DFT results

compound  symmetry  case  functional  distance of the lowest-energy site from the dislocation core centre [Å]
tungsten  Im-3m  Mo_W at the 1/2⟨111⟩ edge dislocation, b = 1/2⟨111⟩, line direction ⟨112⟩, slip plane (110), defect spacing of 7.7 Å along the line  DFT-PBEsol  1.2